Calculated properties

transition-state theory on ωB97M-V//r²SCAN+rVV10 with a CCSD(T) cluster correction gives the reaction N-H* + ZnEt2 → N-ZnEt* + C2H6 (first ligand exchange) on β-Si₃N₄(0001), surface coverage 6.0 NH₂ nm⁻² and 6.0 NH nm⁻² (1.50 nm² cell) (remark: r2SCAN+rVV10 missed its lab check on barriers) a log10 of the surface reaction rate constant in s⁻¹, starting from the adsorbed state, at 300 °C of 1.3 and a log10 of the surface reaction rate constant in s⁻¹, starting from the adsorbed state, at 400 °C of 3.0.

rev-vdW-DF2 predicts that Si2H6 adsorbed on Si-terminated C54-TiSi2(111) precovered with 10.3 Cl per nm² (1.36 nm² cell) (remark: the surface itself rearranges; the layer rearranges into a lower form than its reference; an adsorbed state may be short-lived; it may split as it lands; the layer has a lower arrangement that the search missed; may include a further rebuilding of the surface) has a sum of net atomic Bader charges over the adsorbate of 0.01 e, a Δφ on adsorption of 0.01 eV and a wavenumber of the stiffest harmonic adsorbate mode of 2167 1/cm.

r²SCAN ΔSCF on r²SCAN+rVV10 geometries gives a C atom (in C2H4; bonded to 2 H and C, and to O of the surface) of reacted C2H4 (inserted into a surface Si-O bond) on dried a-SiO₂ slab with a free OH coverage of 1.4 nm⁻² and strained Si exposed at the surface (coverage 0.69 per nm²) (remark: not checked against measurements; one small patch, and a learned potential made the glass; the surface is metastable, as it has a lower form; other products may be lower) a BE(C 1s) − BE(C 1s, C bonded to 2 H and C in C₂H₄ gas) of 1.56 eV, a ΔBE_initial-state(C 1s) vs. C bonded to 2 H and C in C₂H₄(g) of 2.47 eV and a final-state contribution to the C 1s core-level shift relative to C bonded to 2 H and C in gas-phase C₂H₄ of -0.91 eV.

DFT-r2SCAN predicts that a V_O in a stack of (001) m-HfO₂ between (001) Ti₃AlC electrodes (2.0 Å from the electrode's outer plane at interface 1, at a site bonded to 2 Hf + 1 Ti, 7.5×10¹³ per cm²) (remark: one site in one model; not checked against measurements) has an E_f(E_F,electrode) relative to molecular O₂ of 5.40 eV, a scavenging energy for moving this site's O to an interstitial site inside the electrode (negative = favourable) of 1.24 eV, a ΔE(O at this site + existing V_C in electrode → O on the C site), negative if downhill of -0.23 eV and an O transfer energy from this site to the nearer interface (negative = favourable) of -0.19 eV.

DFT-r2SCAN predicts that Al replacing In, plus added H, near the interface of an amorphous HfO₂ layer on amorphous In₃GaZn₂O₈ (6.9 Å into the amorphous In3GaZn2O8 from interface 1) (remark: one site in one model; includes a wider rearrangement of the stack; not checked against measurements) has a passivation energy with respect to molecular H₂ for E_F at midgap of amorphous In₃GaZn₂O₈ (exothermic < 0) of -1.77 eV.

ωB97M(2) with measured sublimation enthalpies predicts that the reaction Rh(hfac)(CO)2(g) + 7/2 N2O(g) → Rh(s) + 5/2 CF2O(g) + 1/2 CO2(g) + 4 CO(g) + 7/2 N2(g) + HF(g) (hfac: hexafluoroacetylacetonate) (remark: the same calculation in ωB97M-V missed its lab check) has a change in enthalpy on reaction, ΔH, at 298 K of -8.55 eV.

DFT (LDA) predicts that tetragonal P42/nmc HfO₂ with Sc substituting 12.5% of the cation sites and charge-compensating vacancies on 3.12% of the O sites (clamped to the polar phase's (001) plane at +2% biaxial strain, in its own lowest orientation, one quasi-random Hf28Sc4O62 cell) (remark: the same calculation in r2SCAN+rVV10 missed its lab check; the tetragonal cell is distorted, and is tetragonal only on average) has a one third of the trace of the static dielectric tensor at fixed strain of 25.8, a static permittivity normal to the film at fixed strain, with its fourfold axis in the film's plane of 27.4, a lowest principal static κ at fixed strain of 18.6, a middle eigenvalue of the static dielectric tensor at fixed strain of 25.0 and a largest eigenvalue of the static dielectric tensor at fixed strain of 33.9.

r²SCAN+rVV10 predicts that the reaction Ru(tmm)(CO)3 → Ru(tmm)(CO)2* + CO* (Ru(tmm)(CO)3 = tricarbonyl(trimethylenemethane)ruthenium) at a full inhibitor layer of aniline (bound by aniline → C6H6N* + H*; 2.7 per nm²) on bare NiSi(010), in the setting Pnma, whose b is the shortest axis (1.13 nm² cell) (remark: not checked against measurements; the slab has a lower form) has a reaction energy before product desorption, relative to the separated reactants of 0.13 eV.

r²SCAN+rVV10 predicts that wurtzite-phase Al₀.₈₃Sc₀.₁₇N in which 4.17% vacancies on the cation sublattice are compensated by 4.17% vacancies on the nitrogen sublattice (stress-free, one quasi-random Al38Sc8N46 cell, uniform polarization reversal through the layered hexagonal structure) has a spontaneous polarization P_s (half the switched charge along c) of 103.3 μC/cm2, an average displacement of the anions with respect to the cations of 0.985 Å and a Z* of an anion averaged over its travel of -3.00 e.

rev-vdW-DF2//r²SCAN+rVV10 gives the reaction 1/2 Cl2(g) → Cl(surface) on Al(110) + 1.1 Cl/nm² (adsorbed on the bare surface) (0.90 nm² cell) (remark: r2SCAN+rVV10 missed its lab check) an integral reaction energy at this coverage, averaged from zero coverage of -2.37 eV.

DFT-HSE06 gives F replacing O in ferroelectric orthorhombic hafnium oxide (charge 0, spin 1/2, on the O site with 3 Hf at a mean 2.10 Å, about C1 symmetry, nucleus: Hf with 7 O at 2.03 to 2.27 Å, 5.77 Å from the atom with the most spin) (remark: hardly checked against measurements for such a metal; this charge is never the stable one; the electron may be partly the host's own; the orbital term is left out, and may be large; the isotropic part lacks core polarization) an A_iso(¹⁷⁷Hf) of 14.0 MHz and a ¹⁷⁷Hf anisotropic hyperfine parameter b (A∥ = a + 2b) of 0.35 MHz.

r²SCAN+rVV10 gives pseudomorphic Pt on bare WC(0001), ending in W (2 monolayers) a work function (WF) of 5.75 eV, a minimum interatomic distance between the first monolayer and substrate W of 2.67 Å, an average Bader charge of the first-layer atoms of -0.37 e, an absolute Hirshfeld spin moment per atom of the top layer of 0.00 Bohr magnetons and a d-band centre of the outermost atomic layer, referenced to the Fermi energy of -1.92 eV.

transition-state theory on ωB97M-V//r²SCAN+rVV10 gives the reaction Mo(CO)6 → Mo(CO)5* + CO at a full inhibitor layer of HCOOH (bound by HCOOH + OH* → CHO2* + H2O; 4.5 per nm²) on amorphous Al2O3 with 7.2 OH per nm² (1.11 nm² cell, gas at 10 Pa) (remark: not checked against measurements; from a constrained structure, not a true saddle; one patch of a glass that a learned potential made; the slab has a lower form; with estimated vibrations) a log10(net TOF / s⁻¹) at 150 °C, without competing reactions of -20.0, a log10(net TOF / s⁻¹) at 250 °C, without competing reactions of -16.1 and a log10(net TOF / s⁻¹) at 350 °C, without competing reactions of -13.5.

ωB97M-V//ωB97X-D3(BJ) gives InFCl₂⁺ → InCl₂⁺ + F (gas phase) (remark: not checked against measurements) an energy change on dissociation at 0 K of 1.23 eV.

DFT-HSE06 gives interstitial B inside the layer in free-standing monolayer 2H-WS2 a most positive stable charge state of 1 e and a lowest accessible stable charge state q of -1 e.

r²SCAN-D4//ωB97X-D3(BJ) predicts that the gas-phase dissociative ionization e⁻ + WO2Et2 → WO2Et⁺ + C2H5 + 2 e⁻ (remark: not checked against measurements) has a thermochemical threshold at 0 K of 11.26 eV.